Simulation summary

At the r2SCAN meta-GGA level, gold substituting for cadmium in AgCdCuS$_4$Si in No. 82 (sublattice concentration 1/4) shows a lattice constant a of 5.554 Å, a lattice constant c of 10.59 Å, a mean distance from the doped site to its 4 nearest neighbours of 2.508 Å and a change in volume per atom of -0.705 %.
According to r2SCAN meta-GGA, YAg2Al2 in Cmme has a lattice constant a of 6.014 Å, a lattice constant b of 6.062 Å and a lattice constant c of 10.85 Å.
At the GGA-PBEsol level, nitrogen substituting for oxygen (3-fold site) in Nb$_2$O$_6$SrTi$_2$ in No. 65 (sublattice concentration 1/18) shows a lattice constant a of 5.734 Å, a lattice constant b of 5.753 Å, a lattice constant c of 8.044 Å, a mean distance from the doped site to its 3 nearest neighbours of 2.000 Å and a change in volume per atom of 0.417 %.
According to r2SCAN meta-GGA, Sb substituting for Si in HfFeNiSi2 in I-4m2 (1 in 10) has a lattice constant a of 3.738 Å, a lattice constant c of 9.800 Å, a mean distance from the doped site to its 5 nearest neighbours of 2.438 Å and a change in volume per atom of 3.281 %.